Simulation summary

Compound & Space group & Theory & Result \\
\hline
stannous sulfide & Amm2, no. 38 & r²SCAN+rVV10 & dNN(Sn–S) 2.59 angstrom \\
Lu5Ge3O & P63/mcm & r²SCAN & dNN(Lu–O) 2.43 angstrom; dNN(Lu–Ge) 2.83 angstrom \\
YSmO2S & P3m1, no. 156 & r²SCAN & dNN(Y–O) 2.27 angstrom; dNN(Sm–O) 2.31 angstrom; dNN(Y–S) 2.89 angstrom \\
CsK2LiCl4 & Cmcm & r²SCAN+rVV10 & dNN(Li–Cl) 2.32 angstrom; dNN(K–Cl) 3.03 angstrom; dNN(Cs–Cl) 3.51 angstrom \\
Rb4Ca3F10 & I4/mmm & r²SCAN & dNN(Ca–F) 2.22 angstrom; dNN(Rb–F) 2.71 angstrom \\
SnAlAg & P-1, no. 2 & r²SCAN & dNN(Ag–Al) 2.68 angstrom; dNN(Ag–Sn) 2.96 angstrom \\
Pt2Pd2NiTi & Pmc21, no. 26 & r²SCAN & dNN(Ti–Pt) 2.53 angstrom; dNN(Ni–Pt) 2.60 angstrom; dNN(Ni–Pd) 2.64 angstrom; dNN(Ti–Pd) 2.68 angstrom \\
Sr3Fe2Se6O18 & R-3c, no. 167 & r²SCAN+U & dNN(Se–O) 1.67 angstrom; dNN(Fe–O) 2.02 angstrom; dNN(Sr–O) 2.58 angstrom \\
ZnFe5Nb4 & P4/mmm, no. 123 & r²SCAN & dNN(Fe–Zn) 2.58 angstrom; dNN(Nb–Fe) 2.60 angstrom \\
CmIr3P & I4mm & r²SCAN & dNN(Ir–P) 2.23 angstrom; Cm–Ir nearest-neighbor distance 2.95 angstrom \\
NpCsS2 & P63/mmc, no. 194 & r²SCAN+rVV10 & dNN(Np–S) 2.84 angstrom; dNN(Cs–S) 3.48 angstrom \\
In2TlCs3I6 & C2/m, no. 12 & r²SCAN+rVV10 & dNN(In–I) 3.51 angstrom; dNN(Tl–I) 3.52 angstrom; dNN(Cs–I) 3.79 angstrom \\
AlNiU & P-62m, no. 189 & r²SCAN & dNN(Ni–Al) 2.53 angstrom; dNN(U–Ni) 2.83 angstrom \\
Sc3AgAl & Cmcm & r²SCAN & dNN(Sc–Al) 2.93 angstrom; dNN(Sc–Ag) 2.94 angstrom \\
In3CuK2Se6 & C2/c, no. 15 & r²SCAN+rVV10 & dNN(Cu–Se) 2.41 angstrom; dNN(In–Se) 2.58 angstrom; dNN(K–Se) 3.27 angstrom \\
anti-Ruddlesden-Popper Sr4Sb2O & I4/mmm & r²SCAN+rVV10 & dNN(Sr–O) 2.48 angstrom; dNN(Sr–Sb) 3.34 angstrom \\